Computed values

With r2SCAN+D3(BJ), we obtain for a 2D sheet of ZnPS$_3$ (R$\bar{3}$) (4 layers) an electron affinity of 3.73 eV.
Calculations on a 2D sheet of Mg$_2$SeI$_2$ (P$\bar{3}$m1) (1 layer) with HSE06+D3 yield a cleaving energy of 0.15 J/m².
With r2SCAN meta-GGA, we obtain for the point defect $\mathrm{Ge_{As}}$ in Ga$_4$As$_3$Bi (P$\bar{4}$3m) (1 in 12) an a-axis lattice constant of 5.837 Å, a doped-site bond distance d$_{avg}$, averaged over the 4 nearest neighbours of 2.450 Å and a volume change per atom of -0.185 %.
With GGA-PBEsol, we obtain for a (10$\bar{1}$0)-oriented NiAs-type aluminum monophosphide surface (15.5 Å film) a N(E) within ~0.2 eV of E$_F$ of 0.226 states/eV per atom.
With GGA-PBEsol, we obtain for a (111)-cut slab of iridium aluminum boride (Ir$_6$Al$_2$B) (about 9 Å thick (on the ordered crystal's own axes), with Cd for the outermost Al) a N(E) within ~0.2 eV of E$_F$ of 0.811 states/eV per atom.
With r2SCAN+SOC, we obtain for Ta$_3$W$_2$Ru intermetallic (P4/mmm) a N(E) within ~0.2 eV of E$_F$ of 0.464 states/eV per atom.
Calculations on the point defect $\mathrm{In_{Zn}}$ in lead cadmium zinc selenide (PbCd$_2$ZnSe$_4$) (Cm) (1 in 4) with PBEsol+D3 yield a theoretical largest energy gap near the Fermi level of 0.238 eV and a theoretical energy gap between occupied and unoccupied states of 0.000 eV.
Calculations on a (11$\bar{2}$0)-oriented TlO$_3$Cl surface (R3m) (6.0 Å film) with GAM (remark: doubtful: it includes the strain energy of another functional's geometry) yield a specific surface energy of 0.11 J/m².
Calculations on a neutral Nb vacancy in AlNbO4 (F-43m) (24-atom cell) with r2SCAN meta-GGA yield a mean outward displacement of first-shell atoms from the defect site of -0.063 Å and a largest displacement of a host atom of 0.063 Å.
With GGA-PBEsol, we obtain for the (100) surface of Fe$_4$Ni$_5$ intermetallic (I4/mmm) (11.3 Å film) a specific surface energy of 2.77 J/m².
Calculations on trirutile zinc tantalate with RS-DDH yield a theoretical largest energy gap near the Fermi level of 4.755 eV and a theoretical energy gap between occupied and unoccupied states of 4.755 eV. In the lab, ZnTa2O6 (Pbcn) shows a band gap of 4.36 eV.
With GGA-PBEsol, we obtain for the (0001) surface of MnNi$_3$ intermetallic (P6$_3$/mmc) (8.1 Å film) a theoretical band gap of 0.00 eV. Measurements on bulk MnNi3 (ordered fcc, Pm-3m) find a band gap of 0 eV (metallic, no gap).
With HSE06 hybrid DFT, we obtain for the (100) surface of rubidium lithium chloride (RbLiCl$_2$) (P4/nmm) (9.4 Å film) an ionization potential (IP) of 7.40 eV.
With HSE06 hybrid DFT, we obtain for the neutral point defect $\mathrm{C_{N}}$ in Ta$_2$CN (Cmc2$_1$) (32-atom cell, from the pure elements) (remark: doubtful: it includes the strain energy of another functional's geometry) an E$_f$ of 2.11 eV.
Calculations on the neutral point defect $\mathrm{As_{Ga}}$ in indium gallium aluminum arsenide (InGa$_2$AlAs$_4$) (C2/m) (32-atom cell, from the pure elements) with HSE06 hybrid DFT (remark: doubtful: it includes the strain energy of another functional's geometry) yield an E$_f$ of 0.49 eV.
With HSE06 hybrid DFT, we obtain for the neutral point defect $\mathrm{V_{O}}$ (site 2 of 4) in lithium aluminum gallium oxide (Li$_3$AlGa$_2$O$_6$) (Cm) (36-atom cell) a theoretical largest energy gap near the Fermi level of 2.835 eV and a theoretical energy gap between occupied and unoccupied states of 2.835 eV.
Calculations on a (001)-oriented RaAg$_2$SiSe$_4$ surface (I222) (4.2 Å film) with r2SCAN meta-GGA yield a theoretical smallest direct gap of 2.575 eV.
With GGA-PBEsol, we obtain for calcite lutetium orthoborate an average high-frequency dielectric constant of 3.517, a directionally averaged long-wavelength refractive index of 1.875 and a signed birefringence (n$_ε$ − n$_ω$) of -0.092.
With r2SCAN+rVV10, we obtain for Ag12Al5Ga (P-62m) an average volume per atom of 16.3 Å³/atom.
Calculations on the (110) surface of Hf5Ru4Co (P4/mmm) (9.1 Å film) with HSE06 hybrid DFT yield a N(E) within ~0.2 eV of E$_F$ of 0.408 states/eV per atom.
Calculations on the (010) surface of strontium hafnium lead oxide (Sr$_2$HfPbO$_6$) (P2$_1$/c) (5.9 Å film) with HISS yield an ionization potential (IP) of 6.64 eV.
With HSE06 hybrid DFT, we obtain for the (001) surface of TiVGe (I4/mmm) (6.9 Å film) a workfunction of 3.56 eV.
With HSE06 hybrid DFT, we obtain for Y5SbSe4 (C2/m) a N(E) within ~0.4 eV of E$_F$ of 0.429 states/eV per atom.
With r2SCAN meta-GGA, we obtain for a 2D sheet of hafnium platinum sulfide (HfPt$_3$S$_8$) (C2/m) (1 layer) an ionization potential (IP) of 6.48 eV.